First-principles data

Q: What does transition-state theory on optB88-vdW//r²SCAN+rVV10 give for the reaction SiH2(NEt2)2 → SiH(NEt2)2* + H* (SiH2(NEt2)2 = bis(diethylamino)silane) at a full inhibitor layer of aniline (bound by aniline → C6H6N* + ½ H2; 2.0 per nm²) on bare W(110) (1.48 nm² cell, gas at 10 Pa) (remark: not checked against measurements; from a constrained structure, not a true saddle; with estimated vibrations)?
A: The log10 of the backward rate constant (s⁻¹) at 250 °C is 10.1 and the log10 γ (γ = reaction probability per collision) at 250 °C is 0.0.

Q: What does transition-state theory on rev-vdW-DF2//r²SCAN+rVV10 give for the reaction MoCl5 → MoCl4* + Cl* at a full inhibitor layer of butylphosphonic acid (bound by BuPO3H2 → PC4H10O3* + ½ H2; 5.6 per nm²), less one molecule per cell, on bare TiN(100) surface (1.78 nm² cell, gas at 10 Pa) (remark: not checked against measurements; a product has no bond to the surface, and might desorb; an unconfirmed saddle; each molecule is taken to wait as the bound ion; with estimated vibrations)?
A: The log10 of the backward rate constant (s⁻¹) at 400 °C is 5.0.